underdense amorphous InGaZnO4 of density 5.53 g/cm³, O atom (bonded to 2 In, 1 Ga and 1 Zn; 3.93 Å from the defect) at an O vacancy holding one H (charge -1; as H on metal; the missing O was bonded to 2 In and 1 Zn; nearest metals Zn at 1.7 Å, In at 1.7 Å, In at 2.3 Å, Zn at 3.2 Å and In at 3.3 Å) by r²SCAN (remark: such values missed their lab check; a learned potential made the glass; metals trap two of the electrons, and in HSE06 such forms are almost never as stable as charge +1) → nuclear quadrupole coupling constant C_Q of ¹⁷O 1.42 MHz, quadrupole asymmetry parameter η 0.43